Simulation summary

Crystal & Case & Method & Remark & Quadrupole coupling C_Q of ¹⁷O [MHz] \\
\hline
amorphous InGaZnO4 & O atom (bonded to 1 In, 1 Ga and 2 Zn; 3.09 Å from the defect) at an O vacancy (charge 0; the missing O was bonded to 3 In; nearest metals In at 1.7 Å, In at 1.8 Å, In at 2.1 Å, Zn at 3.1 Å and In at 3.2 Å) & HSE06 on r2SCAN geometries & such values missed their lab check; a learned potential made the glass & -1.86 \\